Relaxed structures from a DFT study of the gas-phase ligand exchange SnH3(CH3) + AlH3 → SnH4 + AlH2(CH3)

They can include metastable forms and fragments. Learned potentials proposed many of the starting structures.

The products' complex (1 Al, 1 C, 9 H and 1 Sn atoms, singlet), relaxed in ωB97X-D3(BJ):
12
pbc="F F F"
Sn 0.349 -1.936 0.778
C -0.982 1.793 -0.302
H -0.818 2.415 0.593
H -1.253 2.479 -1.124
H -1.862 1.155 -0.116
H -1.236 -2.066 0.206
H 1.507 -2.756 -0.138
H 0.44 -2.382 2.421
Al 0.601 0.749 -0.784
H 0.781 -0.245 0.864
H 0.4 -0.549 -1.705
H 2.074 1.344 -0.692

The reactants' complex (1 Al, 1 C, 9 H and 1 Sn atoms, singlet), relaxed in ωB97X-D3(BJ):
12
pbc="F F F"
Sn -0.058 -1.235 0.377
C -1.231 -0.437 -1.19
H -1.841 0.391 -0.804
H -0.578 -0.059 -1.986
H -1.895 -1.217 -1.591
H -0.99 -2.172 1.457
H 1.343 -2.068 -0.084
H 0.453 0.05 1.472
Al 1.151 1.589 0.66
H -0.205 2.422 0.612
H 1.608 0.887 -0.704
H 2.244 1.848 1.782
